HgAg2S2 (space group C2/m) was studied in HSE06, where its computed band gap equals 1.78 eV.

Within r²SCAN+rVV10, Ruddlesden–Popper Cs2SnI2Cl2 (space group I4/mmm) is found to have a density of 4.06 g/cm³, an energy above competing phases of -8 meV/atom and a cohesive energy of 3.11 eV/atom.

BiCuCa (space group P63mc) was studied in HSE06, where its magnetic moment equals 0.00 μB per atom.

SnNaC6 (space group P-1) was studied in r²SCAN+rVV10, where its volume equals 13.8 Å³ per atom.

CaMgSb (space group I4/mmm) was studied in r2SCAN, where its magnetic moment equals 0.00 μB per atom.

Within r2SCAN, YLiRb4O4 (space group I222) is found to have a formation energy of -1.89 eV per atom.

NaRbO (space group P4/nmm) was studied in PBE, where its volume equals 18.8 Å³ per atom.

Within r²SCAN+rVV10, RuS2Br6 (space group C2/c) is found to have a volume of 29.2 Å³ per atom.

SnTl4S3 (space group Cc) was studied in r²SCAN+rVV10, where its formation energy equals -0.43 eV per atom.

SbAsTe2Se (space group R3m) was studied in r²SCAN+D4, where its magnetic moment equals 0.00 μB per atom.

Within HSE06 with spin-orbit coupling, Au3Cs3Sb2 (space group Cmcm) is found to have an excess of the least direct gap over the band gap by HSE06 with spin-orbit coupling of 0.01 eV and a narrowing of HSE06's band gap by spin-orbit coupling of 0.01 eV.

NiSiS (space group P213) was studied in PBE, where its volume equals 14.2 Å³ per atom.

Within r2SCAN, YScO3 (yttrium scandate) (space group C2/m) is found to have a density of 4.10 g/cm³, an energy above competing phases of 139 meV/atom and a cohesive energy of 7.06 eV/atom. Measurements on YScO3 (perovskite, Pnma) find a density of 4.931 g/cm³ (from unit-cell volume).

Mn5O8 (space group C2/m) was studied in r²SCAN+U, where its density equals 4.86 g/cm³. When it is measured, the density is 4.85 g/cm³ (monoclinic, 293 K).

Ag2O (silver oxide) (space group Immm) was studied in PBE, where its magnetic moment equals 0.00 μB per atom.

Within r2SCAN, FeMg2SrH8 (space group P-3m1) is found to have a magnetic moment of 0.00 μB per atom.